DFT results

tetragonal Fe₄NiPt₅ (P4/mmm, No. 123) by DFT (r2SCAN) -> wavenumber of the lowest-lying optical phonon at the Brillouin zone centre (negative if imaginary) 43.20 cm⁻¹
Nb4VRu (P4/mmm) by PET-OMat-S (machine-learned potential) -> wavenumber of the lowest-lying optical phonon at the Brillouin zone centre (negative if imaginary) 75.87 cm⁻¹
orthorhombic Mo₃Ti (010) surface (Cmmm, No. 65), slab thickness = 9.0 Å by DFT-LDA -> E_vac − E_F 5.0 eV
orthorhombic ordered ZrS₀.₅Se₁.₅ (Pmn2₁, No. 31), 2D sheet, 4-layer by DFT-LDA (remark: doubtful) -> E_vac − E_CBM 5.5 eV
Ta6VRu (I4/mmm), W substituting for V, 1 in 4 by DFT (r2SCAN) -> energy of substitution -0.2 eV
cubic Mo₅Nb₃ (Im3̄m, No. 229), Zr_{Nb} defect, site fraction 1/12 by hybrid DFT (HSE06) -> energy of substitution 0.6 eV
orthorhombic GeNiTi (010) surface (Pnma, No. 62), slab thickness = 7.4 Å by DFT (r2SCAN) -> E_vac − E_F 4.5 eV
L12 TaRh3 (Pm-3m), (111) surface, 8.9 Å film by vdW-DF3-opt1 -> E_vac − E_F 5.2 eV